1. polar orthorhombic (Pca21) Hf0.5Zr0.5O2 with Cd on 9.38% of the cation sites and compensating vacancies on 4.69% of the O sites, 0 GPa, one Zr15Hf14Cd3O61 quasirandom supercell, spatially uniform +P to −P switching, cross-plane oxygen motion through Pbcm: r2SCAN meta-GGA (remark: the same calculation in r2SCAN+rVV10 missed its lab check; the polar phase is strongly distorted; a more distorted form of the stress-free polar phase is lower; real films switch at far lower fields) forward intrinsic coercive field (maximum-slope estimate from the switching path) 20.8 MV/cm, homogeneous-switching coercive field from the path's steepest slope, backward 24.9 MV/cm
2. polar orthorhombic (Pca21) Hf0.5Zr0.5O2 with Pb on 9.38% of the cation sites and compensating vacancies on 4.69% of the O sites, 0 GPa, one Zr15Hf14Pb3O61 quasirandom supercell, spatially uniform +P to −P switching, cross-plane oxygen motion through Pbcm: r2SCAN+rVV10 (remark: this method missed its lab check; real films switch at far lower fields) forward intrinsic coercive field (maximum-slope estimate from the switching path) 13.7 MV/cm, homogeneous-switching coercive field from the path's steepest slope, backward 14.6 MV/cm
3. polar orthorhombic (Pca21) HfO2 with Al on 6.25% of the cation sites and compensating vacancies on 1.56% of the O sites, (111) film at 0% biaxial strain, one quasi-random Hf30Al2O63 cell, uniform polarization reversal with oxygen crossing the cation planes, through Pbcm: r2SCAN meta-GGA (remark: the same calculation in r2SCAN+rVV10 missed its lab check; real films switch at far lower fields) forward intrinsic coercive field (maximum-slope estimate from the switching path) 19.7 MV/cm, homogeneous-switching coercive field from the path's steepest slope, backward 17.7 MV/cm
4. wurtzite GaN doped with 33.3% Sc on the cation sites, (0001) epitaxial film, biaxial strain of -3%, alloy modelled by one Ga32Sc16N48 SQS, spatially uniform P reversal passing through hexagonal BN-like layers: r2SCAN meta-GGA (remark: the same calculation in r2SCAN+rVV10 missed its lab check; real films switch at far lower fields) forward intrinsic coercive field (maximum-slope estimate from the switching path) 39.9 MV/cm, homogeneous-switching coercive field from the path's steepest slope, backward 42.6 MV/cm
5. wurtzite Al0.75Sc0.25N doped with 4.17% In on the cation sites, stress-free, single Al34Sc12In2N48 special quasirandom structure, collective polarization reversal through the hexagonal-BN-like intermediate: r2SCAN+rVV10 (remark: this method missed its lab check; real films switch at far lower fields) forward intrinsic coercive field (maximum-slope estimate from the switching path) 19.6 MV/cm, homogeneous-switching coercive field from the path's steepest slope, backward 18.5 MV/cm
6. wurtzite GaN doped with 8.33% B on the cation sites, stress-free, single Ga44B4N48 special quasirandom structure, collective polarization reversal through the hexagonal-BN-like intermediate: GGA-PBEsol (remark: the same calculation in r2SCAN+rVV10 missed its lab check; real films switch at far lower fields) forward intrinsic coercive field (maximum-slope estimate from the switching path) 36.5 MV/cm, homogeneous-switching coercive field from the path's steepest slope, backward 36.8 MV/cm
7. polar orthorhombic (Pca21) ZrO2 with Gd on 6.25% of the cation sites and compensating vacancies on 1.56% of the O sites, (111)-oriented film at -2% epitaxial strain, biaxial, one Zr30Gd2O63 special quasirandom structure, uniform switching through the t-phase: r2SCAN meta-GGA (remark: the same calculation in r2SCAN+rVV10 missed its lab check; the polar phase is strongly distorted; real films switch at far lower fields) forward intrinsic coercive field (maximum-slope estimate from the switching path) 6.4 MV/cm, homogeneous-switching coercive field from the path's steepest slope, backward 4.6 MV/cm
8. Pca2_1 HfO2:(Gd,Ti) with 12.5% Gd and 6.25% Ti on the cation sublattice and 3.12% charge-compensating V_O on the O sublattice, 0 GPa, one Hf26Gd4Ti2O62 quasirandom supercell, spatially uniform +P to −P switching, cross-plane oxygen motion through Pbcm: r2SCAN meta-GGA (remark: the same calculation in r2SCAN+rVV10 missed its lab check; the polar phase is strongly distorted; real films switch at far lower fields) forward intrinsic coercive field (maximum-slope estimate from the switching path) 16.7 MV/cm, homogeneous-switching coercive field from the path's steepest slope, backward 26.4 MV/cm
9. polar Pca2₁ phase of ZrO2 with 6.25 cat.% Y and compensating vacancies on 1.56% of O sites, the Y filling adjacent cation planes perpendicular to b in turn, unstressed, Zr30Y2O63 simulation cell, uniform polarization switching through a tetragonal intermediate structure: r2SCAN+rVV10 (remark: this method missed its lab check; real films switch at far lower fields) forward intrinsic coercive field (maximum-slope estimate from the switching path) 8.0 MV/cm, homogeneous-switching coercive field from the path's steepest slope, backward 6.1 MV/cm
10. polar orthorhombic (Pca21) Hf0.5Zr0.5O2 with Pb on 6.25% of the cation sites and compensating vacancies on 3.12% of the O sites, stress-free boundary conditions, one quasirandom Hf15Zr15Pb2O62 simulation cell, whole-cell polarization switching that swaps polar and spacer layers: r2SCAN meta-GGA (remark: the same calculation in r2SCAN+rVV10 missed its lab check; real films switch at far lower fields) forward intrinsic coercive field (maximum-slope estimate from the switching path) 10.5 MV/cm, homogeneous-switching coercive field from the path's steepest slope, backward 3.7 MV/cm
11. wurtzite AlN with Mg on 4.17% of the cation sites and Sn on 4.17% of the cation sites, stress-free, one quasi-random Al44Mg2Sn2N48 cell, uniform polarization reversal through the layered hexagonal structure: GGA-PBEsol (remark: the same calculation in r2SCAN+rVV10 missed its lab check; real films switch at far lower fields) forward intrinsic coercive field (maximum-slope estimate from the switching path) 26.5 MV/cm, homogeneous-switching coercive field from the path's steepest slope, backward 26.5 MV/cm
12. Pca2_1 Hf0.5Zr0.5O2:(Gd,Ga) with 3.12% Gd and 3.12% Ga on the cation sublattice and 1.56% charge-compensating V_O on the O sublattice, 0 GPa, one Hf15Zr15GdGaO63 quasirandom supercell, spatially uniform +P to −P switching, cross-plane oxygen motion through Pbcm: r2SCAN meta-GGA (remark: the same calculation in r2SCAN+rVV10 missed its lab check; real films switch at far lower fields) forward intrinsic coercive field (maximum-slope estimate from the switching path) 15.6 MV/cm, homogeneous-switching coercive field from the path's steepest slope, backward 15.3 MV/cm